DFT results

Compound & Symmetry & Method & Net magnetic moment [μB/atom] \\
\hline
W3O6(P2O7) & Amm2 & r²SCAN+rVV10 & 0.0 \\
TlGe$_{2}$BO$_{6}$ & I4$_{1}$/a & DFT (r2SCAN) & 0.0 \\
Li$_{13}$Mg$_{3}$Pd$_{5}$Ge$_{5}$Te$_{3}$ & R3m & DFT-PBEsol & 0.0 \\
BaCuO2 & Cmcm & r²SCANh & 0.0 \\
Cr2O5 & C2/c & DFT (r2SCAN) & 0.3 \\
HfOSe & P213 & rev-vdW-DF2 & 0.0 \\
Ge$_{2}$OsTe$_{2}$ & P2$_{1}$/c & r²SCAN+rVV10 & 0.0 \\
ordered AlAs$_{0.5}$P$_{0.5}$ & I$\bar{4}$2d & HSE06+D3 & 0.0 \\